Computed values

At the DFT (PBE) level, orthorhombic BaGe6N8 (space group Imm2, orthorhombic) (remark: doubtful: it includes the strain energy of another functional's geometry) shows a formation energy of -0.18 eV/atom. According to DFT (PBE), trigonal Ag2In3 (space group P-3m1, trigonal) has a formation energy of 0.01 eV/atom.